Calculated properties

Crystal & Symmetry & Case & Functional & Remark & Electron work function [eV] & measured \\
\hline
CsCl-type ruthenium monosilicide(110) surface & - & 4.2 Å slab & DFT-LDA & - & 5.18 & - \\
MgZr3 & Pm-3m & (111) surface, 5.1 Å film & DFT (PBE) & - & 3.96 & - \\
rocksalt indium(III) phosphide(001) surface & - & 16.4 Å slab & vdW-DF-cx & - & 4.73 & InP (zincblende, F-43m): work function = 4.65 eV \\
ordered Mg₀.₅Hg₀.₅S(110) surface & P4/mmm, No. 123 & 16.3 Å slab & DFT-LDA & - & 5.15 & - \\
CoNiSi₄(11-20) surface & R-3m, No. 166 & 5.7 Å slab & DFT (PBEsol) & - & 4.94 & - \\
MoTaW(010) surface & Amm2, No. 38 & 9.0 Å slab & WC & - & 4.33 & - \\
ordered NiSe₀.₅Te₀.₅ & R3m, No. 160 & sheet, 2-layer slab & PBE+D3(BJ) & doubtful & 4.88 & - \\
rocksalt indium(III) arsenide(001) surface & - & 11.3 Å slab & DFT (PBEsol) & - & 4.54 & InAs (F-43m): work function = 5.07 eV \\